Calculated properties

formula & space group & theory & band-averaged optical absorption energy of the F centre calculated with TD-DFT [eV] & lowest F-center absorption energy (TDDFT) [eV] & TD-DFT splitting of the F-centre absorption band [eV] \\
\hline
tetragonal Li$_{8}$OS$_{3}$ & I4/mmm & TDDFT on the F centre (PBE0, in an embedded cluster) & 3.04 & 2.73 & 0.92 \\
cubic strontium fluoride & Fm$\bar{3}$m & TDDFT on the F centre (PBE0, in an embedded cluster) & 2.82 & 2.82 & 0.00 \\
trigonal CaMg$_{2}$F$_{6}$ & P$\bar{3}$1m & TDDFT on the F centre (PBE0, in an embedded cluster) & 4.43 & 4.14 & 0.83 \\
hexagonal lithium fluoride (LiF) & P6$_{3}$/mmc & TDDFT on the F centre (PBE0, in an embedded cluster) & 5.34 & 5.22 & 0.18 \\
Li8Te2SeS & I4/mmm & TDDFT on the F centre (PBE0, in an embedded cluster) & 2.51 & 2.03 & 0.72 \\
tetragonal NaLiF$_{2}$ & P4/mmm & TDDFT on the F centre (PBE0, in an embedded cluster) & 4.49 & 3.97 & 0.78 \\
orthorhombic barium fluoride & - & TDDFT on the F centre (PBE0, in an embedded cluster) & 3.20 & 3.13 & 0.20 \\
rocksalt sodium fluoride & - & TDDFT on the F centre (PBE0, in an embedded cluster) & 4.31 & 4.31 & 0.00 \\
tetragonal LiMgOF & P4/nmm & TDDFT on the F centre (PBE0, in an embedded cluster) & 5.19 & 5.10 & 0.27 \\
Rb4SrCl6 & R-3c & TDDFT on the F centre (PBE0, in an embedded cluster) & 2.41 & 2.18 & 0.58 \\
MgCl2 & P42/mnm & TDDFT on the F centre (PBE0, in an embedded cluster) & 3.63 & 3.14 & 1.27 \\